Calculated properties

crystal & case & functional & remark & result \\
\hline
amorphous HfO2 film surface with an areal OH density of 6.7/nm² & reaction O-H* + HfCl4 → O-HfCl3* + HCl at a full inhibitor layer of aniline (bound by aniline + OH* → C6H6N* + H2O; 4.2 per nm²), less one molecule per cell,, 1.19 nm² supercell, gas pressure 10 Pa & transition-state theory on r2SCAN+rVV10 & not checked against measurements; from a constrained structure, not a true saddle; one patch of a glass that a learned potential made; the top may be a constrained point on the way into the layer; with estimated vibrations & log10(r_net / s⁻¹) per site at 150 °C, competing reactions neglected 3.9; log10(r_net / s⁻¹) per site at 250 °C, competing reactions neglected 3.1; log10(r_net / s⁻¹) per site at 350 °C, competing reactions neglected 2.5 \\
methylated amorphous SiO2 (a model of SiOCH), with 2.8 Si-CH3 and 1.4 OH per nm², carrying the product of O-H* + Mo(cht)(CO)3 → O-Mo(CO)3(cht·H)* & reaction Mo(CO)3(cht·H)* + H2 → MoH(CO)3* + cht·H2, 1.45 nm² supercell, gas pressure 10 Pa & transition-state theory on ωB97M-V//r2SCAN+rVV10 & not checked against measurements; a higher saddle may lie on the way; one patch of a glass that a learned potential made; the precursor's own reaction is doubtful; the slab may have a lower form; with estimated vibrations & log10(r_net / s⁻¹) per site at 150 °C, competing reactions neglected -11.6; log10(r_net / s⁻¹) per site at 250 °C, competing reactions neglected -9.0; log10(r_net / s⁻¹) per site at 350 °C, competing reactions neglected -7.2; log10(r_net / s⁻¹) per site at 450 °C, competing reactions neglected -5.9 \\
clean (100) surface of TiN & reaction [C6H5O3P]H* + MoCl5 → [C6H5O3P]MoCl4* + HCl at a full inhibitor layer of phenylphosphonic acid (bound by PhPO3H2 → PC6H6O3* + ½ H2; 4.5 per nm²), 1.78 nm² supercell, gas pressure 10 Pa & transition-state theory on r2SCAN+rVV10 & not checked against measurements; each molecule is taken to wait as the bound ion; from a constrained structure, not a true saddle; the adsorbed precursor is ionized, so this holds only at about one per cell; the final products' energy is unknown; with estimated vibrations & log10(r_net / s⁻¹) per site at 250 °C, competing reactions neglected -21.5; log10(r_net / s⁻¹) per site at 400 °C, competing reactions neglected -14.4; log10(r_net / s⁻¹) per site at 550 °C, competing reactions neglected -11.5 \\
clean W(110) & reaction AlMe3 → AlMe2* + Me* (AlMe3 = trimethylaluminium) at a full inhibitor layer of aniline (bound by aniline → C6H6N* + ½ H2; 2.7 per nm²), less one molecule per cell,, 1.48 nm² supercell, gas pressure 10 Pa & transition-state theory on r2SCAN+rVV10 & not checked against measurements; the product can fall back, so it assumes a further step that takes 1 s; with estimated vibrations & log10(r_net / s⁻¹) per site at 150 °C, competing reactions neglected 3.0; log10(r_net / s⁻¹) per site at 250 °C, competing reactions neglected 2.4; log10(r_net / s⁻¹) per site at 350 °C, competing reactions neglected 2.0 \\
clean Ru(0001) & reaction CCTBA → C12H9Co2O6* + H* (by C-H scission; CCTBA = dicobalt hexacarbonyl tert-butylacetylene) at a full inhibitor layer of aniline (bound by aniline → C6H6N* + ½ H2; 1.9 per nm²), less one molecule per cell,, 1.57 nm² supercell, gas pressure 10 Pa & transition-state theory on optB88-vdW//r2SCAN+rVV10 & not checked against measurements; with estimated vibrations & log10(r_net / s⁻¹) per site at 150 °C, competing reactions neglected 4.1; log10(r_net / s⁻¹) per site at 250 °C, competing reactions neglected 4.1; log10(r_net / s⁻¹) per site at 350 °C, competing reactions neglected 4.0 \\